transition-state theory on r2SCAN+rVV10 (no better than guessing on published processes) predicts that the initial uptake of MoCl5 after the inhibitor acetylacetone (enol) (100 Pa; a layer with a one-molecule gap in each cell wherever it stays) on clean molybdenum (110) versus OH-terminated amorphous SiO2 (4.1 OH/nm²) (precursor partial pressure 10 Pa) (remark: this method missed its lab check on sticking probabilities; first steps on ideal surfaces, not a film's selectivity; one patch of a glass that a learned potential made; the slab has a lower form; this approach missed its lab check on selectivity; uptake on Mo(110) may be too high; uptake on SiO2 may be too low) has a log10 of the ratio of the uptake rate on Mo(110) to that on SiO2 at 250 °C of 1.0, a log10 of the ratio of the uptake rate on Mo(110) to that on SiO2 at 400 °C of 1.8 and a log10 of the ratio of the uptake rate on Mo(110) to that on SiO2 at 550 °C of 2.2.